DFT results

Q: What does PET-OMAD-S (machine-learned potential) give for Pb5S4Se [I4/mmm]?
A: The volume is 26.3 Å³ per atom.

Task: estimate the PET-OMat-S (machine-learned potential) result for Ti4AuInN2 [P-6m2].
Answer: lowest optical phonon at the zone centre (negative if imaginary) 62.83 cm⁻¹

Q: What does DFT (r2SCAN) give for β-Ge3N4 [P63/m, #176]?
A: The volume is 12.3 Å³ per atom.

Q: What does MACE-MPA-0 (machine-learned potential) give for orthorhombic W5Ag [Cmmm, #65] ((001)-plane biaxial strain: +1%)?
A: The volume is 16.5 Å³ per atom.

Task: estimate the HSE12s result for tetragonal ordered Hf1.5Ti0.5Pd [P4mm, #99] (-2.4% biaxial (001) strain at constant perpendicular cell length).
Answer: density of states within about 0.2 eV of the Fermi level 0.546 states/eV per atom, energy relative to the unstrained cell 22.76 meV/atom and mean in-plane stress, positive in tension -8.598 GPa

Task: estimate the DFT-PBEsol result for rhombohedral Zn2SnSiO6 [R3, #146] ((11-20)-plane biaxial strain: +1.2%).
Answer: volume 10.0 Å³ per atom

Q: What does AM05 give for trigonal Cd3HgZn2Te6 [P3m1, #156] (remark: doubtful: the gap is so narrow that the bands may be inverted)?
A: The mean electron mass is 0.03 electron masses.

Q: What does LAK give for tetragonal Ti2Nb2C3 [I4/mmm, #139]?
A: The density of states within about 0.2 eV of the Fermi level is 0.549 states/eV per atom.